Task: estimate the DD-PBE0 on HSE06 geometries result for F on O's site next to La on Hf's site in HfO2 [Pca21] (charge +1, spin 1/2, on the O site with 3 Hf at a mean 2.10 Å, about C1 symmetry, nucleus: Hf with 7 O at 2.01 to 2.33 Å, 2.09 Å from the atom with the most spin) (remark: a lower, rearranged state exists; the electron may be partly the host's own).
Answer: local spin population from Voronoi analysis -0.011 electrons